First-principles data

Within DFT-r2SCAN, Sn<sub>6</sub>MgBa<sub>2</sub> (space group P-3m1, trigonal) is found to have a B<sub>0</sub> of 40 GPa.
SnFe<sub>3</sub>Ge (space group R-3m, rhombohedral) was studied in DFT-r2SCAN, where its B<sub>0</sub> equals 94 GPa.
beta-TeO<sub>3</sub> was studied in DFT-r2SCAN, where its B<sub>0</sub> equals 112 GPa.
Ga<sub>2</sub>ZnTi<sub>9</sub> (space group P4/mmm, tetragonal) was studied in DFT-r2SCAN, where its B<sub>0</sub> equals 112 GPa.
Al<sub>2</sub>CoTi<sub>3</sub>C (space group Fd-3m, cubic) was studied in DFT-r2SCAN, where its B<sub>0</sub> equals 176 GPa.
Within r²SCAN+rVV10, CrTeSe4 (space group P2/m) is found to have a B<sub>0</sub> of 36 GPa.
CrMgSF<sub>5</sub> (space group P-1, triclinic) was studied in r²SCAN+U, where its B<sub>0</sub> equals 53 GPa.
Within r²SCAN+rVV10, NbFeSe<sub>2</sub> (space group P2<sub>1</sub>/c, monoclinic) is found to have a B<sub>0</sub> of 42 GPa.